Calculated properties

crystal  symmetry  method  reflectance dip wavelength [nm]  reflectance at the local minimum of the reflection spectrum [%]
L12 Mg3In  Pm-3m  r2SCAN  530  79
YSc3  P63/mmc  r2SCAN  720  50
Ag2AuGeSe4  I-4  r2SCAN+rVV10  500  19
La3YAl8  No. 156  r2SCAN  740  59
Mg6PdAu5  Immm  r2SCAN  740  81
La2Rh3PtIn2  No. 156  r2SCAN  570  53
V6RuIr  Amm2  r2SCAN  480  58
La3P2  No. 164  r2SCAN+rVV10  640  19
Y2Pd9Sb  No. 123  r2SCAN  630  50
Cu2TiGa  Fm-3m  r2SCAN  480  36
La4ZnGa3  No. 139  r2SCAN  620  57
ScZnAlGe2  P3m1  r2SCAN  570  45
DyNiSb2  No. 129  r2SCAN  560  40
CaMg4In5  No. 123  r2SCAN  450  71
La4AuPTe2  No. 10  r2SCAN+rVV10  580  21
KPb(CO3)2  No. 15  r2SCAN  640  4
indium monotelluride  No. 194  r2SCAN+rVV10  670  33
Ca2MgIr2  No. 71  r2SCAN  400  38
MgZr2TiC  No. 123  r2SCAN  460  45
MgIrPdSn  No. 216  r2SCAN  440  32
La2Pd9Bi  No. 123  r2SCAN  700  46
Sr2AuIn3  Fmmm  r2SCAN  420  39
SbSe2  No. 166  r2SCAN+rVV10  610  29
Sr3Ag2Si4  No. 12  r2SCAN  530  36